DFT results

harmonic transition-state theory on rev-vdW-DF2 gives the step AlF(ad) + H(ad) → HF(ad) + Al(ad) on the Mo (110) facet (remark: this method missed its lab check on barriers) a log₁₀(k$_{1}$/s⁻¹), forward step, per site with θ = 1 for each adsorbed reactant, T = 200 °C of -12.5, a log₁₀(k$_{1}$/s⁻¹), forward step, per site with θ = 1 for each adsorbed reactant, T = 300 °C of -7.9, a log₁₀(k$_{1}$/s⁻¹), forward step, per site with θ = 1 for each adsorbed reactant, T = 400 °C of -4.6 and a 300 °C reverse rate constant per site at unit coverages, log10(k/s⁻¹) of 12.3.

harmonic transition-state theory on r²SCAN+rVV10//rev-vdW-DF2 predicts that the elementary step CH$_{3}$C(C)CH* + O* → CH$_{3}$C(C)C* + OH* on Ru(0001) (remark: the same calculation in rev-vdW-DF2 missed its lab check on barriers) has a log₁₀(k$_{1}$/s⁻¹), forward step, per site with θ = 1 for each adsorbed reactant, T = 200 °C of -5.1, a log₁₀(k$_{1}$/s⁻¹), forward step, per site with θ = 1 for each adsorbed reactant, T = 300 °C of -1.9, a log₁₀(k$_{1}$/s⁻¹), forward step, per site with θ = 1 for each adsorbed reactant, T = 400 °C of 0.4 and a 300 °C reverse rate constant per site at unit coverages, log10(k/s⁻¹) of 5.0.